Simulation summary

Bi₂SbGaS₆ (space group R3m, no. 160), under 3 GPa / r²SCAN+D3(BJ) / average electron effective mass: 0.26 mₑ
C₄Cl₄S₃ (space group P1̄, no. 2), under 4.5 GPa / GLLB-SC / average electron effective mass: 1.30 mₑ
C₈H₈ClNO₆ (space group P1̄, no. 2), under 6 GPa / r²SCAN+D3(BJ) / average electron effective mass: 1.85 mₑ
1T-PtS2 (space group P-3m1), +2.25% shear strain between [11-20] and [0001] / r²SCAN+D3(BJ) (remark: doubtful) / average electron effective mass: 0.30 mₑ
Al₅AsSb₄ (space group I4̄, no. 82) / r2SCAN (remark: doubtful) / average electron effective mass: 0.35 mₑ
magnesium lutetium bismuth oxide (Mg₂LuBiO₆) (space group R3, no. 146) / r2SCAN / average electron effective mass: 0.47 mₑ
Bi₂Ca₂SrBaO (space group I4mm, no. 107), using the BaSrCa₂Sb₂O cell parameters / PBEsol / average electron effective mass: 0.11 mₑ
krypton (space group P6₃/mmc, no. 194), under uniaxial strain of +1% in the [11̄00] direction / r2SCAN / average electron effective mass: 0.53 mₑ [measured: unstrained Kr (solid, Fm-3m): electron mass 0.5 m_e (from Wannier series of methyl iodide impurity, impurity absorption spectra)]
C₁₆H₁₀ZnN₄O₂ (space group P1̄, no. 2), under uniaxial strain of +2.4% in the [100] direction / r²SCAN+D3(BJ) (remark: doubtful) / average electron effective mass: 6.00 mₑ
InSbS (space group C2/m, no. 12) / TASK / average electron effective mass: 0.25 mₑ
Ti3SnO8 (space group P2), +1.5% uniaxial strain along [100], other dimensions held / r2SCAN / average electron effective mass: 1.58 mₑ
LuTaN2O (space group P21/c) / r2SCAN / average electron effective mass: 0.76 mₑ
Bi₄CaSrBa₂Na₄ (space group C2/m, no. 12) / HSE06 / average electron effective mass: 0.06 mₑ
Al₂GaInBAs₅ (space group Cm, no. 8) / PBEsol / average electron effective mass: 0.32 mₑ
neon (space group Fm3̄m, no. 225) / LDA+SOC (remark: doubtful: the result may owe much to the strain of another method's geometry) / average electron effective mass: 0.77 mₑ [measured: Ne (solid, Fm-3m): electron mass 0.5 m_e (from Wannier series of Xe impurity, impurity exciton spectra)]
C6H4N2Se (space group P21/c), at 6 GPa / r²SCAN+rVV10 (remark: doubtful: the result may have an error that comes from the set-up or the analysis) / average electron effective mass: 2.79 mₑ
CaCs₂ClI₃ (space group Immm, no. 71) / BEEF-vdW / average electron effective mass: 0.37 mₑ
SiO2 (space group Ama2) / PBEsol / average electron effective mass: 0.56 mₑ [measured: SiO2 (amorphous): electron mass 0.5 m_e (film, tunnelling effective mass, thermally grown thin oxide, Fowler-Nordheim tunnelling)]
Zn₃Mg₂S₂Se₃ (space group Imm2, no. 44) / r2SCAN / average electron effective mass: 0.19 mₑ
MgZnSe2 (space group P3m1), +3% uniaxial strain along [0001] / PBEsol / average electron effective mass: 0.13 mₑ
NiAs-type baria (space group P6₃/mmc, no. 194), under 8 GPa / HSE06 / average electron effective mass: 0.50 mₑ [measured: BaO (phase not stated) at ambient pressure: electron mass 0.59 m_e (600 K, Hall mobility)]
scheelite-type yttrium vanadate (space group I4₁/a, no. 88) / TM (remark: doubtful) / average electron effective mass: 3.06 mₑ
C₁₂H₆N₂O₂S (space group P2₁/c, no. 14), under 6 GPa / r²SCAN+D4 / average electron effective mass: 3.30 mₑ
C₄H₈Cl₂N₈Zn (space group P2₁/c, no. 14), under 6 GPa / LDA / average electron effective mass: 2.01 mₑ